Simulation summary

Formula; System; Theory; Remark; Smallest-magnitude principal value of the ⁸⁷Sr hyperfine tensor [MHz]; ⁸⁷Sr A-tensor principal component (second largest in magnitude) [MHz]; ⁸⁷Sr A-tensor principal value A3 (ordered by increasing magnitude) [MHz]
baddeleyite-type hafnium oxide; copper–strontium complex (Cu_i–Sr_Hf), charge +2, spin 1/2, about C1 symmetry, nucleus: Sr with 7 O at 2.28 to 2.53 Å, part of the defect, 2.37 Å from the atom with the most spin; hybrid DFT (HSE06); the isotropic part lacks core polarization; -12.1; -12.1; -29.1